First-principles data

1. MnNi6Ge (P4/mmm), (101) surface: DFT-r2SCAN surface energy 2.20 J/m2
2. Bi3GaO6 (Cmc2_1), (110) surface plane: DFT-r2SCAN surface energy 0.37 J/m2
3. Al6Co (Cmcm), (100) surface plane, no spin: r2SCAN+rVV10 surface energy 1.25 J/m2
4. O6VY3 (Cmc2_1), (110) surface plane: DFT-r2SCAN surface energy 1.04 J/m2
5. AgCu2PSe4 (I-42m), (110) surface plane: DFT-r2SCAN (remark: may be polar) surface energy 0.38 J/m2
6. MgCd3Te4 (P-43m), (100) surface: r2SCAN+rVV10 surface energy 0.45 J/m2
7. AlGa3Mg3 (Imm2), (010) surface plane: DFT-r2SCAN surface energy 0.75 J/m2
8. BiGaMg2N4 (Pmn2_1), (001) surface plane: DFT-r2SCAN (remark: may be polar) surface energy 1.70 J/m2
9. Cr11Mo5 (Pm), (012) surface plane, no spin: DFT (LDA) surface energy 3.60 J/m2
10. half-Heusler yttrium platinum bismuth, (110) surface plane: r2SCAN+rVV10 surface energy 1.31 J/m2
11. Sc2CoCuSn2 (P3m1), (10-13) surface, no spin: DFT-PBEsol surface energy 1.32 J/m2
12. Hf5NSi3 (P6_3/mcm), (10-10) surface plane: DFT-r2SCAN surface energy 2.17 J/m2
13. CdGa4P4S (R3m), (11-23) surface plane: DFT-r2SCAN (remark: may be polar) surface energy 0.98 J/m2
14. In9Rh4Sc11 (Cmmm), (010) surface plane: r2SCAN+rVV10 surface energy 1.55 J/m2
15. TiV2N (P4/nmm), (001) surface: DFT-r2SCAN surface energy 1.89 J/m2
16. InPt2Y (P6_3/mmc), (10-13) surface plane: DFT-r2SCAN surface energy 1.28 J/m2
17. HfSiO4 (I41/amd), (310) surface: r2SCAN+rVV10 surface energy 1.62 J/m2
18. Te6Zr5 (P-3m1), (10-10) surface plane: DFT-PBEsol surface energy 0.82 J/m2
19. Ge6Mn6Tm (P6/mmm), (20-21) surface plane: DFT-r2SCAN surface energy 1.46 J/m2
20. Cu2SSe3SiZn (Cm), (221) surface plane: DFT-r2SCAN surface energy 0.47 J/m2
21. 4H hexagonal perovskite barium rhodate, (11-20) surface plane: DFT-r2SCAN surface energy 1.07 J/m2
22. scandium orthoaluminate (R3c), (11-20) surface plane: DFT-r2SCAN surface energy 1.73 J/m2
23. fcc osmium, (331) surface plane: DFT-r2SCAN surface energy 3.41 J/m2
24. Y2Zr2N3 (C2/m), (201) surface: DFT-r2SCAN surface energy 1.70 J/m2